## MoGeSi (F222)
r2SCAN meta-GGA results
theoretical energy gap: 0.00 eV

## AlSn3C3N (Pm, No. 6)
B1WC results
theoretical energy gap: 1.90 eV

## BiSAt (P21/m, No. 11), +1.5% [100] uniaxial strain
PBE0 results
theoretical energy gap: 2.56 eV

## Pd2AgZn (Fm-3m)
DFT-LDA results
theoretical energy gap: 0.00 eV